## InGaZnO4 in a low-density amorphous state at 5.53 g/cm³, O atom (neighbours Ga at 1.83 Å (which has 5 O), Zn at 1.90 Å (4 O), Zn at 1.91 Å (4 O)), quenched, defect-free, sample ID 7
r2SCAN ΔSCF results
remark: not checked against measurements; a learned potential made the glass
EB(O 1s) − ⟨EB(O 1s, defect-free film)⟩: -0.26 eV